Within PBE, a sheet of HfPt2SSe5 (+1% uniaxial strain along a shortest lattice vector) is found to have a lattice constant a of 3.766 Å, a lattice constant b of 18.64 Å, a mean distance to the nearest neighbour of 2.524 Å, a height between the outermost atoms of 3.183 Å, a shortest distance from Hf to its first shell of neighbours of 2.528 Å and a longest distance from Hf to its first shell of neighbours of 2.757 Å.

Within PBE, γ-copper iodide in F-43m (remark: doubtful) is found to have a longitudinal speed of sound in a polycrystal of 3.224 km/s. Experimentally, it has a longitudinal speed of sound of 2.797 km/s (zincblende, single crystal, 300 K, Hill average of single-crystal constants, ultrasonic pulse).

Within rigid-ion Morse (force field), tetragonal Ba2ZrSnO6 in P4/mmm (under 12 GPa) is found to have a volume of 13.5 Å³/atom.

Within PBEsol+U, tetragonal TaVSe5 in I4mm is found to have a net magnetic moment of 0.15 μB/atom.